Relaxed structures from a DFT study of these cases:
- an O vacancy with added 2 H near the interface of SiO2 on Si(001) (model 2)
- an O vacancy near the interface of SiO2 on Si(001) (model 2)

They can include metastable forms and reference structures, such as a clean host or a free molecule. Learned potentials proposed many of the starting structures, and made any amorphous part.

A periodic cell (H8O83Si167, charge +2), relaxed in r2SCAN:
258
Lattice="12.1738 0 0 0 12.1738 0 0.0833 -0.0539 29.9199" pbc="T T T"
H 12.112 8.188 0.049
Si 9.067 6.95 0.207
Si 7.031 10.744 0.546
Si 4.106 5.235 0.648
O 7.846 7.927 0.66
Si 0.93 0.407 0.821
O 8.604 5.565 0.905
O 3.837 6.782 1.04
H 3.52 1.227 1.099
Si 10.06 3.004 1.082
Si 11.161 7.756 1.089
O 2.039 11.417 1.13
Si 4.905 1.754 1.209
Si 0.027 4.087 1.206
Si 10.906 11.641 1.258
Si 7.309 8.835 1.939
O 2.976 9.092 1.872
Si 6.14 0.052 2.211
Si 8.729 4.588 2.217
Si 1.13 2.33 2.299
Si 4.732 3.754 2.358
Si 3.528 7.64 2.398
Si 2.506 10.557 2.443
Si 9.912 1.149 2.476
Si 12.053 6.062 2.451
Si 10.985 9.652 2.465
Si 6.732 4.271 3.525
Si 5.574 7.994 3.495
Si 7.921 0.662 3.633
Si 9.022 9.187 3.619
Si 4.343 11.492 3.609
Si 2.953 3.004 3.675
Si 1.787 6.674 3.698
Si 10.266 5.457 3.808
Si 0.63 10.222 3.823
Si 11.636 1.811 3.871
Si 6.119 6.123 4.888
Si 3.667 1.16 4.971
Si 7.296 2.478 4.987
Si 2.382 4.837 5.045
Si 9.629 7.347 5.038
Si 4.926 9.708 5.009
Si 8.479 10.992 5.015
Si 0.037 12.105 5.125
Si 10.958 3.655 5.152
Si 1.21 8.428 5.164
Si 5.474 1.826 6.349
Si 4.28 5.478 6.303
Si 1.882 0.563 6.414
Si 9.098 3.036 6.423
Si 7.844 6.703 6.399
Si 11.487 7.889 6.428
Si 3.091 9.092 6.4
Si 6.69 10.357 6.401
Si 10.322 11.54 6.402
Si 0.604 4.271 6.478
Si 6.078 0.007 7.74
Si 4.867 3.659 7.713
Si 3.668 7.269 7.742
Si 9.721 1.194 7.76
Si 1.235 2.399 7.765
Si 8.485 4.875 7.763
Si 12.127 6.09 7.811
Si 7.266 8.53 7.767
Si 10.921 9.729 7.781
Si 2.467 10.919 7.771
Si 7.902 0.586 9.112
Si 11.568 1.782 9.113
Si 3.051 3.039 9.111
Si 6.671 4.251 9.124
Si 1.817 6.716 9.114
Si 5.45 7.915 9.132
Si 9.091 9.124 9.129
Si 0.605 10.335 9.113
Si 4.272 11.566 9.124
Si 10.304 5.466 9.152
Si 3.647 1.205 10.489
Si 7.268 2.393 10.468
Si 10.928 3.603 10.46
Si 2.423 4.877 10.451
Si 6.085 6.1 10.48
Si 9.713 7.321 10.493
Si 1.209 8.534 10.503
Si 4.845 9.748 10.498
Si 8.503 10.951 10.498
Si 12.173 12.138 10.507
Si 9.101 2.966 11.811
Si 0.583 4.256 11.785
Si 4.25 5.488 11.814
Si 6.667 10.37 11.848
Si 1.837 0.568 11.87
Si 5.459 1.797 11.868
Si 7.899 6.732 11.855
Si 11.533 7.948 11.855
Si 3.017 9.173 11.879
Si 10.343 11.515 11.875
Si 1.225 2.445 13.134
Si 8.492 4.826 13.097
Si 12.107 6.076 13.131
Si 9.686 1.148 13.216
Si 4.872 3.667 13.173
Si 3.663 7.32 13.165
Si 7.337 8.604 13.22
Si 10.963 9.733 13.323
Si 2.399 10.946 13.344
Si 5.998 12.133 13.268
Si 1.767 6.73 14.412
Si 11.579 1.813 14.455
Si 3.05 3.039 14.503
Si 6.714 4.273 14.514
Si 10.261 5.444 14.474
Si 5.502 7.973 14.516
Si 7.837 0.519 14.596
Si 9.124 9.172 14.701
Si 0.579 10.361 14.774
Si 4.221 11.503 14.753
Si 2.494 4.95 15.734
Si 7.334 2.445 15.837
Si 10.938 3.607 15.793
Si 6.361 6.211 15.798
Si 9.388 7.127 15.873
Si 12.1 0.165 16.03
Si 3.616 1.291 15.972
Si 1.136 8.366 15.984
Si 4.854 9.595 16.115
Si 8.48 10.992 16.149
O 7.856 6.66 16.449
Si 0.546 4.511 17.023
Si 4.186 6.088 16.974
Si 9.276 2.625 17.149
Si 11.46 7.321 17.132
Si 5.51 1.963 17.195
Si 10.063 0.299 17.269
Si 3.198 8.277 17.28
Si 1.731 0.95 17.381
Si 6.754 9.979 17.532
O 12.088 5.888 17.66
O 5.117 3.275 18.103
O 6.002 0.886 18.301
H 2.115 12.042 18.316
O 11.311 8.147 18.52
Si 1.232 2.995 18.65
O 8.983 3.468 18.563
Si 4.293 4.522 18.652
O 3.064 8.57 18.898
Si 6.104 11.626 19.033
O 9.863 10.203 19.226
O 2.794 3.69 19.302
Si 7.258 8.413 19.334
O 8.812 7.867 19.433
Si 10.521 11.667 19.41
O 6.249 7.12 19.483
Si 10.211 8.674 19.551
O 4.643 11.312 19.677
O 12.118 11.634 19.818
O 4.872 4.94 20.098
H 3.058 3.334 20.166
Si 8.963 3.315 20.168
O 7.2 11.775 20.228
Si 2.969 8.338 20.493
O 8.089 2.041 20.586
O 10.545 3.128 20.599
H 7.01 9.217 20.556
O 9.788 0.128 20.718
Si 12.1 2.826 20.73
Si 5.402 6.381 20.661
O 2.421 0.009 20.772
O 1.453 7.906 20.866
O 8.352 4.555 21.008
O 4.074 7.252 21.002
O 10.96 8.664 20.977
Si 3.738 11.235 21.003
Si 8.242 0.503 21.063
Si 0.836 12.108 21.091
O 3.248 9.724 21.256
O 0.356 1.462 21.473
Si 12.227 7.955 21.667
O 11.767 6.382 21.755
O 6.343 5.989 21.92
O 0.297 3.854 22.172
Si 7.383 4.796 22.312
O 0.643 11.146 22.337
O 4.607 11.698 22.264
H 8.007 0.351 22.498
O 6.627 3.413 22.712
H 0.714 3.272 22.835
Si 12.031 5.38 22.949
O 0.202 8.689 23.105
O 8.262 5.229 23.605
Si 0.078 10.255 23.557
O 4.983 1.594 23.715
O 1.19 5.759 23.709
Si 4.631 0.021 23.801
O 10.723 10.725 23.782
O 10.825 5.197 23.937
Si 6.147 2.644 24.07
O 3.163 11.944 24.431
Si 9.427 4.757 24.631
O 9.568 3.15 24.722
O 5.739 11.437 24.671
O 7.356 1.84 24.794
O 8.22 10.638 24.767
O 5.619 6.366 24.925
O 6.325 8.896 24.933
O 0.997 10.508 24.862
O 5.532 3.759 25.045
O 3.267 5.204 24.986
Si 9.742 11.077 25.03
O 9.695 0.525 25.217
Si 1.692 5.372 25.208
Si 8.846 1.888 25.444
Si 6.747 10.395 25.368
O 1.016 3.908 25.507
Si 4.78 5.103 25.487
Si 2.419 10.987 25.503
Si 6.071 7.609 25.86
O 3.345 9.713 25.864
O 9.262 5.455 26.073
O 1.27 6.566 26.201
O 10.329 10.159 26.215
O 2.949 2.485 26.538
Si 1.401 2.893 26.748
O 7.42 7.24 26.666
O 0.48 1.541 26.798
O 4.885 7.904 26.917
O 2.176 11.753 26.898
O 8.767 2.214 27.014
O 6.7 10.518 26.994
O 4.754 5.157 27.096
H 3.643 2.605 27.196
Si 8.302 6.029 27.267
Si 3.757 8.993 27.272
O 12.032 8.487 27.475
Si 1.103 7.419 27.592
Si 11.14 9.859 27.573
Si 0.915 0.22 27.679
O 7.322 4.817 27.729
O 12.023 11.195 27.837
O 2.445 8.28 27.886
O 5.453 2.912 28.062
O 1.127 3.751 28.065
Si 5.79 4.505 28.143
O 5.52 0.289 28.248
O 4.43 10.049 28.307
Si 5.848 10.862 28.367
O 9.287 0.137 28.481
Si 8.881 1.705 28.536
O 9.161 6.602 28.511
O 0.938 6.286 28.746
O 10.013 9.776 28.754
Si 5.871 1.668 29.036
O 1.265 0.755 29.167
O 7.464 1.813 29.296
Si 1.319 4.78 29.286
O 9.888 2.637 29.386
O 5.5 5.127 29.595
Si 9.395 11.084 29.581
O 2.896 4.689 29.711

A periodic cell (H8O83Si167, charge +2), relaxed in r2SCAN:
258
Lattice="12.1738 0 0 0 12.1738 0 0.0833 -0.0539 29.9199" pbc="T T T"
H 12.125 8.163 0.048
Si 9.062 6.936 0.186
Si 4.129 5.24 0.637
Si 7.032 10.734 0.553
O 7.846 7.913 0.66
Si 0.924 0.404 0.831
O 8.608 5.55 0.891
O 3.879 6.788 1.041
H 3.51 1.223 1.108
Si 10.068 3.001 1.092
Si 11.157 7.743 1.077
O 2.035 11.413 1.136
Si 4.897 1.748 1.206
Si 0.033 4.088 1.204
Si 10.903 11.636 1.27
Si 7.313 8.821 1.938
O 2.98 9.087 1.874
Si 6.136 0.047 2.211
Si 8.73 4.585 2.212
Si 1.127 2.329 2.305
Si 4.735 3.751 2.352
Si 3.539 7.635 2.396
Si 2.505 10.55 2.444
Si 9.911 1.145 2.486
Si 12.048 6.057 2.451
Si 10.985 9.638 2.461
Si 6.733 4.263 3.523
Si 5.578 7.987 3.503
Si 7.916 0.654 3.637
Si 9.023 9.174 3.619
Si 4.342 11.485 3.611
Si 2.956 3.001 3.672
Si 1.789 6.666 3.691
Si 10.263 5.452 3.808
Si 0.627 10.21 3.822
Si 11.636 1.806 3.879
Si 6.116 6.112 4.891
Si 3.665 1.154 4.971
Si 7.293 2.47 4.99
Si 2.379 4.83 5.044
Si 9.626 7.337 5.042
Si 4.925 9.702 5.013
Si 8.477 10.982 5.015
Si 0.035 12.094 5.126
Si 10.952 3.65 5.155
Si 1.211 8.416 5.161
Si 4.276 5.467 6.304
Si 1.88 0.553 6.414
Si 5.471 1.817 6.351
Si 9.093 3.027 6.428
Si 7.841 6.69 6.402
Si 11.487 7.877 6.428
Si 3.088 9.081 6.401
Si 6.689 10.346 6.405
Si 10.32 11.53 6.402
Si 0.601 4.262 6.479
Si 6.075 -0.004 7.743
Si 4.86 3.647 7.716
Si 3.662 7.258 7.743
Si 9.718 1.183 7.762
Si 1.229 2.389 7.766
Si 8.478 4.864 7.771
Si 12.122 6.078 7.813
Si 7.26 8.516 7.77
Si 10.919 9.716 7.78
Si 2.464 10.908 7.772
Si 7.899 0.573 9.115
Si 11.564 1.77 9.117
Si 3.043 3.026 9.115
Si 6.661 4.24 9.13
Si 1.811 6.703 9.116
Si 5.443 7.9 9.136
Si 9.089 9.108 9.127
Si 0.601 10.322 9.115
Si 4.268 11.551 9.127
Si 10.3 5.454 9.158
Si 3.638 1.188 10.491
Si 7.261 2.379 10.468
Si 10.924 3.59 10.467
Si 2.414 4.865 10.454
Si 6.07 6.086 10.489
Si 9.707 7.308 10.498
Si 1.202 8.52 10.505
Si 4.838 9.731 10.502
Si 8.498 10.932 10.496
Si 12.166 12.123 10.511
Si 9.091 2.956 11.812
Si 0.58 4.244 11.795
Si 4.232 5.474 11.826
Si 6.663 10.348 11.848
Si 1.83 0.548 11.877
Si 5.452 1.778 11.867
Si 7.89 6.719 11.857
Si 11.529 7.932 11.861
Si 3.009 9.152 11.884
Si 10.334 11.493 11.876
Si 1.224 2.427 13.139
Si 8.484 4.817 13.101
Si 12.104 6.064 13.143
Si 9.665 1.127 13.208
Si 4.862 3.644 13.172
Si 3.643 7.306 13.186
Si 7.326 8.585 13.228
Si 10.956 9.715 13.332
Si 5.986 12.109 13.264
Si 2.389 10.919 13.352
Si 11.555 1.804 14.434
Si 1.751 6.714 14.447
Si 3.054 3.008 14.515
Si 6.699 4.269 14.508
Si 10.254 5.438 14.478
Si 5.492 7.95 14.527
Si 7.815 0.507 14.594
Si 9.117 9.149 14.708
Si 0.572 10.329 14.791
Si 4.218 11.46 14.754
Si 2.502 4.921 15.741
Si 7.306 2.442 15.824
Si 10.922 3.589 15.779
Si 6.347 6.193 15.813
Si 9.377 7.109 15.894
Si 12.098 0.164 16.007
Si 3.639 1.24 15.976
Si 1.107 8.342 16.044
Si 4.842 9.561 16.134
Si 8.459 10.971 16.141
O 7.845 6.638 16.462
Si 0.557 4.432 16.999
Si 4.189 6.054 17
Si 9.24 2.645 17.134
Si 10.033 0.335 17.202
Si 5.512 1.943 17.218
Si 11.431 7.249 17.196
Si 3.188 8.241 17.315
Si 1.724 0.992 17.358
Si 6.746 9.956 17.545
O 12.096 5.811 17.612
O 5.04 3.218 18.134
O 6.084 0.886 18.308
H 2.03 12.01 18.282
O 8.899 3.435 18.555
Si 1.205 2.987 18.7
Si 4.268 4.495 18.687
O 11.253 7.871 18.683
O 3.038 8.539 18.932
O 10.092 10.147 19.007
Si 6.131 11.62 19.036
H 0.675 11.669 19.018
O 2.746 3.77 19.33
Si 10.475 11.666 19.305
Si 7.202 8.441 19.409
O 6.269 7.089 19.494
Si 10.251 8.665 19.632
O 8.773 8.018 19.655
O 4.66 11.367 19.688
O 12.219 11.687 19.785
O 4.852 4.934 20.123
Si 8.974 3.246 20.161
O 7.258 11.699 20.214
H 2.763 3.865 20.297
O 10.546 2.985 20.486
Si 2.976 8.329 20.538
O 8.137 1.944 20.594
H 6.784 9.235 20.59
O 9.839 -0.026 20.703
Si 5.416 6.362 20.682
O 2.452 0.029 20.812
Si 12.116 2.924 20.793
O 8.371 4.481 21.011
O 4.101 7.256 21.029
O 1.469 7.927 20.961
O 11.045 8.857 21.018
Si 3.782 11.246 21.028
Si 8.293 0.417 21.073
Si 0.905 0.043 21.231
O 3.277 9.741 21.249
O 0.331 1.503 21.499
O 11.649 6.526 21.844
Si 12.229 8.022 21.757
O 0.318 4.065 21.862
O 6.375 5.957 21.917
Si 7.414 4.76 22.318
O 4.646 11.685 22.292
O 0.605 11.171 22.353
H 8.086 0.241 22.507
O 6.648 3.384 22.716
Si 12.055 5.316 22.823
O 0.229 8.756 23.19
O 8.287 5.213 23.599
Si 12.236 10.308 23.622
O 4.978 1.597 23.72
O 1.169 5.763 23.658
Si 4.641 0.029 23.829
O 10.708 10.779 23.811
O 10.863 5.074 23.853
Si 6.14 2.646 24.081
O 3.167 11.944 24.437
Si 9.482 4.736 24.6
O 9.543 3.128 24.749
O 5.74 11.45 24.712
O 7.328 1.83 24.826
O 8.213 10.623 24.777
O 5.585 6.374 24.912
O 6.303 8.901 24.927
O 0.982 10.6 24.911
O 5.516 3.774 25.029
O 3.236 5.209 24.977
Si 9.721 11.084 25.068
Si 1.65 5.388 25.154
O 9.656 0.52 25.282
Si 6.741 10.386 25.385
Si 8.815 1.891 25.481
Si 4.745 5.108 25.473
Si 2.428 11.018 25.539
O 0.972 3.958 25.556
Si 6.062 7.603 25.846
O 3.329 9.723 25.883
O 9.307 5.463 26.039
O 1.262 6.606 26.151
O 10.321 10.146 26.229
O 2.94 2.501 26.477
O 7.43 7.23 26.62
Si 1.394 2.906 26.731
O 0.479 1.544 26.797
O 4.894 7.909 26.921
O 2.206 11.785 26.936
O 8.726 2.223 27.05
O 6.705 10.496 27.012
H 3.625 2.578 27.15
O 4.747 5.15 27.086
Si 8.321 6.022 27.22
Si 3.756 8.986 27.28
O 12.039 8.49 27.481
Si 1.104 7.409 27.561
Si 11.149 9.859 27.581
Si 0.915 0.236 27.686
O 7.328 4.818 27.685
O 12.033 11.198 27.829
O 2.449 8.262 27.89
O 5.48 2.903 28.05
O 1.167 3.689 28.107
Si 5.801 4.501 28.116
O 5.531 0.279 28.253
O 4.428 10.042 28.32
Si 5.847 10.85 28.378
O 9.284 0.134 28.493
O 9.151 6.598 28.49
Si 8.872 1.701 28.56
O 0.933 6.26 28.702
O 10.028 9.777 28.769
Si 5.873 1.664 29.037
O 1.248 0.761 29.182
O 7.462 1.797 29.34
Si 1.33 4.772 29.277
O 9.888 2.63 29.401
O 5.515 5.116 29.576
Si 9.398 11.08 29.59
O 2.902 4.71 29.724

A periodic cell (H8O83Si167, charge +1, net moment 1 μB), relaxed in r2SCAN:
258
Lattice="12.1738 0 0 0 12.1738 0 0.0833 -0.0539 29.9199" pbc="T T T"
H 12.126 8.153 0.045
Si 9.066 6.932 0.183
Si 7.03 10.725 0.546
Si 4.135 5.232 0.636
O 7.847 7.905 0.657
Si 0.926 0.396 0.824
O 8.61 5.543 0.884
O 3.881 6.78 1.04
H 3.509 1.217 1.104
Si 10.067 2.994 1.081
Si 11.159 7.737 1.077
O 2.035 11.405 1.134
Si 4.896 1.74 1.204
Si 0.034 4.084 1.198
Si 10.905 11.63 1.267
Si 7.312 8.815 1.935
O 2.977 9.079 1.871
Si 6.134 0.037 2.206
Si 8.73 4.579 2.207
Si 1.125 2.323 2.298
Si 4.735 3.742 2.351
Si 12.048 6.05 2.45
Si 3.538 7.629 2.395
Si 2.504 10.542 2.444
Si 9.909 1.139 2.478
Si 10.985 9.633 2.459
Si 6.733 4.258 3.519
Si 5.576 7.984 3.502
Si 7.915 0.648 3.631
Si 9.022 9.17 3.617
Si 4.339 11.479 3.609
Si 2.952 2.996 3.67
Si 1.788 6.661 3.69
Si 10.261 5.447 3.805
Si 0.625 10.206 3.822
Si 11.634 1.801 3.873
Si 6.114 6.107 4.888
Si 3.661 1.149 4.968
Si 7.29 2.463 4.985
Si 2.376 4.825 5.043
Si 9.624 7.332 5.04
Si 4.921 9.697 5.014
Si 8.474 10.977 5.013
Si 0.032 12.091 5.125
Si 10.95 3.644 5.151
Si 1.208 8.412 5.161
Si 5.467 1.813 6.348
Si 4.273 5.465 6.303
Si 1.876 0.551 6.414
Si 9.091 3.021 6.422
Si 7.838 6.687 6.4
Si 11.484 7.874 6.429
Si 3.082 9.081 6.402
Si 6.686 10.343 6.405
Si 10.315 11.526 6.401
Si 0.597 4.258 6.477
Si 6.069 -0.006 7.742
Si 4.855 3.644 7.713
Si 3.659 7.257 7.743
Si 9.712 1.18 7.761
Si 1.225 2.386 7.767
Si 8.474 4.857 7.764
Si 12.12 6.074 7.812
Si 7.257 8.512 7.77
Si 10.914 9.714 7.782
Si 2.457 10.908 7.776
Si 7.89 0.575 9.114
Si 11.558 1.767 9.117
Si 3.04 3.025 9.115
Si 6.657 4.237 9.125
Si 1.809 6.699 9.115
Si 5.438 7.902 9.136
Si 9.084 9.107 9.13
Si 0.593 10.325 9.121
Si 4.263 11.552 9.131
Si 10.294 5.446 9.15
Si 3.633 1.189 10.496
Si 7.249 2.38 10.471
Si 10.917 3.587 10.464
Si 2.413 4.861 10.458
Si 6.063 6.082 10.482
Si 9.7 7.297 10.491
Si 1.2 8.518 10.501
Si 4.837 9.734 10.507
Si 8.491 10.937 10.495
Si 12.156 12.127 10.521
Si 9.08 2.961 11.809
Si 0.574 4.237 11.792
Si 4.236 5.465 11.831
Si 7.876 6.721 11.849
Si 11.524 7.918 11.847
Si 1.825 0.551 11.883
Si 5.44 1.786 11.879
Si 3.008 9.145 11.882
Si 6.661 10.365 11.856
Si 10.316 11.504 11.885
Si 1.217 2.43 13.149
Si 8.462 4.82 13.092
Si 12.107 6.058 13.139
Si 9.642 1.145 13.222
Si 4.848 3.642 13.202
Si 3.652 7.298 13.181
Si 7.324 8.593 13.219
Si 10.942 9.698 13.306
Si 2.388 10.912 13.344
Si 5.98 12.125 13.281
Si 11.542 1.808 14.436
Si 1.776 6.669 14.439
Si 6.695 4.275 14.527
Si 10.237 5.444 14.45
Si 5.498 7.961 14.52
Si 7.789 0.559 14.634
Si 3.029 3.016 14.552
Si 9.112 9.158 14.701
Si 0.558 10.297 14.749
Si 4.207 11.465 14.759
Si 10.919 3.62 15.759
Si 2.5 4.923 15.813
Si 6.347 6.211 15.812
Si 7.266 2.484 15.918
Si 9.388 7.115 15.887
Si 12.079 0.112 15.957
Si 3.586 1.222 15.994
Si 1.145 8.318 15.992
Si 4.855 9.571 16.133
Si 8.467 10.996 16.129
O 7.856 6.649 16.453
Si 0.526 4.422 17.05
Si 4.237 6.052 17.036
Si 10.05 0.34 17.19
Si 9.273 2.662 17.161
Si 11.48 7.257 17.155
Si 1.643 0.919 17.341
Si 5.403 1.988 17.272
Si 3.214 8.225 17.298
Si 6.772 9.997 17.532
O 12.062 5.812 17.67
O 4.79 3.191 18.18
H 1.936 11.91 18.24
O 6.01 0.922 18.338
Si 0.737 2.724 18.602
O 9.045 3.44 18.614
O 11.39 8.079 18.555
Si 4.244 4.57 18.809
O 3.017 8.527 18.914
H 0.645 11.637 19.02
Si 6.117 11.646 19.029
O 9.99 10.19 19.117
Si 10.455 11.706 19.311
Si 7.354 8.501 19.374
O 2.745 4.346 19.461
O 6.315 7.258 19.543
O 8.892 7.91 19.473
Si 10.313 8.676 19.567
O 4.663 11.306 19.678
O 12.193 11.643 19.797
O 5.207 4.949 20.059
Si 8.97 3.283 20.225
O 7.231 11.753 20.215
H 2.665 4.518 20.406
Si 2.992 8.274 20.513
O 8.051 2.011 20.596
H 7.164 9.336 20.581
O 9.816 0.089 20.681
Si 5.517 6.408 20.676
Si 12.072 2.858 20.822
O 10.466 3.01 20.777
O 2.437 12.121 20.79
O 8.328 4.545 21.007
O 4.099 7.166 20.971
O 1.492 7.883 20.973
O 11.069 8.788 20.981
Si 3.779 11.19 21.012
Si 8.261 0.486 21.059
Si 0.897 -0.003 21.226
O 3.327 9.669 21.253
O 0.322 1.443 21.541
Si 0.068 7.964 21.743
O 11.667 6.466 21.826
O 0.384 4.011 21.856
O 6.427 6.078 21.979
Si 7.413 4.824 22.335
O 0.613 11.107 22.342
O 4.63 11.662 22.279
H 8.075 0.29 22.495
O 6.621 3.46 22.741
Si 12.087 5.254 22.798
O 0.204 8.701 23.184
O 8.32 5.219 23.617
O 1.189 5.734 23.646
Si 0.066 10.257 23.608
O 4.995 1.587 23.691
Si 4.643 0.022 23.804
O 10.901 5.032 23.85
O 10.718 10.751 23.814
Si 6.134 2.658 24.07
O 3.174 11.942 24.436
Si 9.516 4.722 24.599
O 5.743 11.44 24.69
O 7.333 1.839 24.801
O 9.562 3.116 24.764
O 8.215 10.602 24.766
O 5.6 6.346 24.921
O 6.304 8.886 24.919
O 0.996 10.551 24.894
O 3.238 5.211 25.006
O 5.49 3.738 25.064
Si 1.648 5.376 25.148
Si 9.723 11.068 25.057
O 9.649 0.503 25.274
Si 6.739 10.375 25.366
Si 8.813 1.879 25.469
Si 4.747 5.093 25.489
Si 2.434 10.998 25.52
O 0.98 3.945 25.562
Si 6.077 7.587 25.839
O 3.351 9.713 25.869
O 9.34 5.449 26.045
O 1.243 6.596 26.139
O 10.314 10.136 26.231
O 2.943 2.468 26.499
O 7.451 7.22 26.607
Si 1.4 2.892 26.735
O 0.483 1.532 26.795
O 4.912 7.898 26.919
O 2.198 11.755 26.922
O 8.708 2.198 27.043
O 6.701 10.492 26.996
H 3.64 2.607 27.149
O 4.756 5.148 27.103
Si 8.343 6.013 27.211
Si 3.767 8.973 27.266
Si 1.106 7.4 27.548
O 12.042 8.483 27.482
Si 11.147 9.849 27.578
Si 0.919 0.219 27.677
O 7.343 4.815 27.685
O 12.028 11.19 27.828
O 2.456 8.249 27.867
O 5.494 2.9 28.055
O 1.169 3.676 28.111
Si 5.817 4.497 28.122
O 5.531 0.272 28.249
O 4.431 10.03 28.311
Si 5.849 10.842 28.365
O 9.288 0.122 28.491
O 9.161 6.595 28.487
Si 8.869 1.687 28.554
O 0.944 6.253 28.695
O 10.029 9.764 28.77
Si 5.876 1.654 29.037
O 1.257 0.743 29.173
O 7.465 1.778 29.344
Si 1.336 4.766 29.273
O 9.885 2.623 29.39
O 5.529 5.108 29.585
Si 9.399 11.069 29.588
O 2.91 4.704 29.718
